At the optB88-vdW level, a neutral In antisite on the Te site (In(Te)) (3-fold site) in Zr4InTe8 (R-3m) (26-atom simulation cell) shows an electronic density of states near the Fermi level (within about 0.4 eV) of 0.541 states/eV per atom.
At the vdW-DF level, a neutral Y vacancy defect (Vac(Y)) (next to 2 Pt and 14 Zn) in Y3Pt2Zn9 (C2/m) (28-atom simulation cell, with respect to the elemental phases) (remark: doubtful: it includes the strain energy of another functional's geometry) shows a ΔEf of 3.06 eV.
At the r2SCAN meta-GGA level, GaSF (P3m1) (remark: doubtful: it includes the strain energy of another functional's geometry) shows an E_f of -1.61 eV/atom.
According to PET-OMat-S+D3(BJ) (machine-learned potential), the (100) facet of InGa4P4Sb (Imm2) (4.0 Å thick film) has a surface energy of 0.68 J m-2.
According to r2SCAN meta-GGA, the (11-20) facet of SrNiCu2 (R3m) (6.2 Å thick film) has an electronic density of states near the Fermi level (within about 0.2 eV) of 0.591 states/eV per atom.
At the HSE06 hybrid DFT level, a neutral Si vacancy defect (Vac(Si)) in Sc4SiSe3 (I4/mmm) (32-atom simulation cell, with respect to the elemental phases) (remark: doubtful: it includes the strain energy of another functional's geometry) shows a ΔEf of 2.71 eV.
According to r2SCAN meta-GGA, Pt2CuAl (Pmmm) has an electronic density of states near the Fermi level (within about 0.4 eV) of 0.237 states/eV per atom.
According to OFR2, In substituting for Sr (In(Sr)) in BaSr2AlO4F (I4/mcm) (1 of 8 replaced) has a total spin magnetic moment of the cell of 1 μ_B and a maximum local spin moment of 0.400 μ_B.
At the MS-PBEl level, neutral B at an interstitial site (B(i)) in Ta3W2Mo2P7 (P3m1) (42-atom simulation cell) shows an electronic density of states near the Fermi level (within about 0.4 eV) of 0.377 states/eV per atom.
At the r2SCAN+SOC level, O substituting for N (site 3 of 6) in Ta3Nb4CN6 (I4mm) (16.7% O) shows an electronic density of states near the Fermi level (within about 0.4 eV) of 0.406 states/eV per atom.
At the TASK level, Au substituting for Cd (Au(Cd)) (site 1 of 3) in Cd3HgSe4 (Pm) (1 of 12 replaced) shows a calculated maximum bandgap in the neighbourhood of the Fermi energy of 0.950 eV and a calculated ε(lowest unoccupied) − ε(highest occupied) of 0.000 eV.
According to vdW-DF, MoPt3Cu2 (P4/mmm) has an electronic density of states near the Fermi level (within about 0.2 eV) of 0.616 states/eV per atom.
According to WC, the (100) facet of CaFeNiAs2 (I-4m2) (7.9 Å thick film) (remark: not the ground state) has a magnetization M of 0.47 μ_B/atom.
According to HSE06 hybrid DFT, the (110) facet of Sr2OTe (Cmcm) (8.1 Å thick film) has a VBM depth below vacuum of 4.75 eV.
At the PBEsol+DMFT level, a neutral Pt vacancy in CoPtNi6 (P4/mmm) (32-atom cell) shows a largest long-lived d-shell local moment in the paramagnetic state of 1.521 μ_B and a max. instantaneous d moment of 1.842 μ_B.
At the MACE-MPA-0 (machine-learned potential) level, KYSiS4 (P2_1) shows a V/N of 25.7 Å³ per atom.
At the DFT (PBEsol) level, the (110) facet of Co4Zn (I4/m) (11.8 Å thick film) shows an electronic density of states near the Fermi level (within about 0.2 eV) of 1.204 states/eV per atom, a spin polarisation of the electronic states near the Fermi level of -71.27 % and a maximum local spin moment of 1.855 μ_B.
According to DFT (PBEsol), Mg substituting for Zn (Mg(Zn)) (site 2 of 2) in Sr4Pd5Zn3 (P-6m2) (1 of 9 replaced) has a substitutional energy of 0.27 eV.
According to r2SCAN meta-GGA, the (11-20) facet of palladium(II) selenide (R3m) (21.2 Å thick film) has a ⟨dNN⟩ of 2.522 Å, a slab thickness d between the centres of the outermost atoms of 19.85 Å and a shortest interatomic distance of 2.483 Å.
At the DFT-LDA level, Cr substituting for Ca (Cr(Ca)) in triclinic CaGe2O5 (1 of 4 replaced) shows a total spin magnetic moment of the cell of 4 μ_B and a maximum local spin moment of 3.638 μ_B.
At the r2SCAN+rVV10 level, As substituting for S (As(S)) (next to 3 Mo) in MoTaS4 (P-6m2) (1 of 16 replaced) shows an electronic density of states near the Fermi level (within about 0.4 eV) of 0.487 states/eV per atom.
According to DFT (PBEsol), Ga substituting for Si in NiSi (Pmmn) (1 in 16) has a substitutional energy of 0.24 eV.
According to mBEEF, a neutral Pt vacancy defect (Vac(Pt)) (site 2 of 4) in Pt9In2Bi (P4/mmm) (24-atom simulation cell) has an electronic density of states near the Fermi level (within about 0.4 eV) of 0.454 states/eV per atom.
According to r2SCAN meta-GGA, In substituting for Sn in MgSnPAs (I212121) (1 in 8) has a substitutional energy of 0.52 eV.
At the MACE-MPA-0+D3(BJ) (machine-learned potential) level, CsRbSnBr6 (F-43m) shows a Hill shear modulus of 6.78 GPa, an E_VRH of 16.96 GPa, a frequency of the highest optical mode at Γ in the computed cell of 206.7 cm^-1, a mixing enthalpy with respect to Fm-3m Rb2SnBr6 and Fm-3m Cs2SnBr6 of 1.076 meV per atom, a polycrystalline Poisson's ratio ν (Hill average) of 0.251 and a vL (polycrystal) of 2.167 km/s.
According to r2SCAN meta-GGA, BiSb3Ge2O10 (P1) has an E_f of -1.57 eV/atom.
At the r2SCAN meta-GGA level, the (101) facet of Ba2Sr4Bi3O2 (I4/mmm) (9.9 Å thick film) shows an E_vac − EF of 2.86 eV.
According to r2SCAN+rVV10, As substituting for Se (As(Se)) (site 3 of 3) in Mg3Zn5S5Se3 (Pm) (1 of 6 replaced) (remark: doubtful: the moment doesn't fit the electron count, so bands are partly filled on this k-mesh) has a total spin magnetic moment of the cell of 0.778 μ_B and a maximum local spin moment of 0.236 μ_B.
At the DFT (PBEsol) level, Li2SiGe3As6 (P1) shows a V/N of 22.4 Å³ per atom.
At the EAM (force field) level, the (010) facet of Fe6PdNi5 (Cmmm) (15.9 Å thick film) shows a surface energy of 1.71 J m-2.
At the r2SCAN meta-GGA level, Ge substituting for As (Ge(As)) in chalcopyrite zinc tin arsenide (I-42d) (1 of 16 replaced) shows a length of lattice vector a of 5.850 Å, a length of lattice vector c of 11.82 Å, a mean dopant-site bond length (CN = 4) of 2.533 Å and a per-atom volume change ΔV/V0 of -0.036 %.
According to DFT-LDA, the (100) facet of CaYAgS3 (P2_1/m) (21.9 Å thick film) (remark: doubtful: it includes the strain energy of another functional's geometry) has a surface energy of 1.00 J m-2.